DFT results

According to r²SCAN+rVV10, C₈H₈BrNO₂ (P2₁/c, monoclinic) has an electric field gradient Vzz at N of -9.79 ×10²¹ V/m², a (Vxx − Vyy)/Vzz at the N site of 0.26, an absolute value of eQV_zz/h at the nitrogen nucleus of 4.84 MHz, a max. NQR freq. (N) of 3.95 MHz, an electric field gradient Vzz at Br of 73.2 ×10²¹ V/m² and a (Vxx − Vyy)/Vzz at the Br site of 0.16.
According to r²SCAN+U, orthorhombic NiGdO₃ has an electric field gradient Vzz at Gd of -12.1 ×10²¹ V/m², a (Vxx − Vyy)/Vzz at the Gd site of 0.26, an absolute value of eQV_zz/h at the gadolinium nucleus of 371 MHz and a max. NQR freq. (Gd) of 188 MHz.
According to r²SCAN+U+rVV10, the cesium iron bromide Cs₂Fe₂Br₇ (Cm, monoclinic) has an electric field gradient Vzz at Cs of -4.32 ×10²¹ V/m², a (Vxx − Vyy)/Vzz at the Cs site of 0.46, an absolute value of eQV_zz/h at the cesium nucleus of 0.358 MHz and a max. NQR freq. (Cs) of 0.075 MHz.
At the r2SCAN level, intermetallic CaAg₂Ga₄ (C2/m, monoclinic) shows an electric field gradient Vzz at Ca of -1.13 ×10²¹ V/m², a (Vxx − Vyy)/Vzz at the Ca site of 0.89, an absolute value of eQV_zz/h at the calcium nucleus of 1.12 MHz, a max. NQR freq. (Ca) of 0.219 MHz, an electric field gradient Vzz at Ag of 3.23 ×10²¹ V/m² and a (Vxx − Vyy)/Vzz at the Ag site of 0.31.
At the r2SCAN level, Sr2Ni3ZnAs4 (P-4m2) shows an electric field gradient Vzz at Sr of -1.41 ×10²¹ V/m², a (Vxx − Vyy)/Vzz at the Sr site of 0.95, an absolute value of eQV_zz/h at the strontium nucleus of 10.4 MHz, a max. NQR freq. (Sr) of 1.60 MHz, an electric field gradient Vzz at Zn of -0.07 ×10²¹ V/m² and a (Vxx − Vyy)/Vzz at the Zn site of 0.00.
According to r2SCAN, Sc4CoRh3 (P4/mmm) has an electric field gradient Vzz at Co of 0.81 ×10²¹ V/m², a (Vxx − Vyy)/Vzz at the Co site of 0.00, an absolute value of eQV_zz/h at the cobalt nucleus of 8.19 MHz and a max. NQR freq. (Co) of 1.76 MHz.
At the r2SCAN level, Ba3Ga2HfO8 (P-3m1) shows an electric field gradient Vzz at Ga of -9.66 ×10²¹ V/m², a (Vxx − Vyy)/Vzz at the Ga site of 0.00, an absolute value of eQV_zz/h at the gallium nucleus of 39.9 MHz, a max. NQR freq. (Ga) of 20.0 MHz, an electric field gradient Vzz at Hf of -5.88 ×10²¹ V/m² and a (Vxx − Vyy)/Vzz at the Hf site of 0.00.
At the r²SCAN+rVV10 level, Cs₅BrCl₄ (I4/m, tetragonal) shows an electric field gradient Vzz at Br of -0.88 ×10²¹ V/m², a (Vxx − Vyy)/Vzz at the Br site of 0.00, an absolute value of eQV_zz/h at the bromine nucleus of 6.55 MHz, a max. NQR freq. (Br) of 3.28 MHz, an electric field gradient Vzz at Cl of -0.23 ×10²¹ V/m² and a (Vxx − Vyy)/Vzz at the Cl site of 0.12.
According to r2SCAN, intermetallic HfZrMo₄ (F4̄3m, cubic) has an electric field gradient Vzz at Hf of 0.00 ×10²¹ V/m², an electric field gradient Vzz at Zr of 0.00 ×10²¹ V/m², an electric field gradient Vzz at Mo of 0.92 ×10²¹ V/m², a (Vxx − Vyy)/Vzz at the Mo site of 0.00, an absolute value of eQV_zz/h at the molybdenum nucleus of 0.490 MHz and a max. NQR freq. (Mo) of 0.147 MHz.
According to r2SCAN, TlZnGaO4 (R3m) has an electric field gradient Vzz at Ga of -7.10 ×10²¹ V/m², a (Vxx − Vyy)/Vzz at the Ga site of 0.00, an absolute value of eQV_zz/h at the gallium nucleus of 29.4 MHz and a max. NQR freq. (Ga) of 14.7 MHz.
According to r2SCAN, the sodium cadmium gallium fluoride NaCdGaF₆ (P3̄1c, trigonal) has an electric field gradient Vzz at Na of 0.63 ×10²¹ V/m², a (Vxx − Vyy)/Vzz at the Na site of 0.00, an absolute value of eQV_zz/h at the sodium nucleus of 1.58 MHz, a max. NQR freq. (Na) of 0.789 MHz, an electric field gradient Vzz at Cd of 1.92 ×10²¹ V/m² and a (Vxx − Vyy)/Vzz at the Cd site of 0.00.
According to r2SCAN, intermetallic La₂RuSn₂ (C2/m, monoclinic) has an electric field gradient Vzz at Ru of -4.79 ×10²¹ V/m², a (Vxx − Vyy)/Vzz at the Ru site of 0.68, an absolute value of eQV_zz/h at the ruthenium nucleus of 53.3 MHz and a max. NQR freq. (Ru) of 14.9 MHz.
At the r2SCAN level, the titanium vanadium silicide Ti₂VSi₂ (P4/mbm, tetragonal) shows an electric field gradient Vzz at Ti of -1.22 ×10²¹ V/m², a (Vxx − Vyy)/Vzz at the Ti site of 0.99, an absolute value of eQV_zz/h at the titanium nucleus of 7.26 MHz, a max. NQR freq. (Ti) of 1.39 MHz, an electric field gradient Vzz at V of 1.49 ×10²¹ V/m² and a (Vxx − Vyy)/Vzz at the V site of 0.04.
At the r2SCAN level, intermetallic Ba₂LaMg₉ (R3̄m, rhombohedral) shows an electric field gradient Vzz at Ba of -4.66 ×10²¹ V/m², a (Vxx − Vyy)/Vzz at the Ba site of 0.00, an absolute value of eQV_zz/h at the barium nucleus of 26.6 MHz, a max. NQR freq. (Ba) of 13.3 MHz, an electric field gradient Vzz at La of 1.96 ×10²¹ V/m² and a (Vxx − Vyy)/Vzz at the La site of 0.00.
According to r2SCAN, intermetallic LaSn₂ (Cmmm, orthorhombic) has an electric field gradient Vzz at La of 4.21 ×10²¹ V/m², a (Vxx − Vyy)/Vzz at the La site of 0.98, an absolute value of eQV_zz/h at the lanthanum nucleus of 21.0 MHz and a max. NQR freq. (La) of 4.03 MHz.
According to r2SCAN, Zr5Ge2Sb (I4/mcm) has an electric field gradient Vzz at Ge of 8.66 ×10²¹ V/m², a (Vxx − Vyy)/Vzz at the Ge site of 0.46, an absolute value of eQV_zz/h at the germanium nucleus of 41.0 MHz, a max. NQR freq. (Ge) of 6.72 MHz, an electric field gradient Vzz at Sb of 6.22 ×10²¹ V/m² and a (Vxx − Vyy)/Vzz at the Sb site of 0.00.